Computed values

Ga2Al2P3Cl3 (space group C2), (100) surface, 20.5 Å film / HSE06@PBE / CBM depth below vacuum: 4.09 eV
alpha-cristobalite SiO2 (space group P43212), (001) surface, 8.8 Å film / HSE06 / E_vac − E_VBM: 9.33 eV; vs observed: SiO2 (amorphous): ionisation energy 9.4 eV
sodium thallide, thin film exposing the (110) face, slab thickness of about 8 Å / r²SCAN / average DOS within approximately ±0.2 eV of the Fermi level: 0.634 states/eV per atom
Cu2GaAlS4 (space group I-4), Hg substituting for Al, 1 in 4 / PBE+D3(BJ) (remark: doubtful) / M_tot per cell: 0.305 μ_B / maximum local spin moment: 0.043 μ_B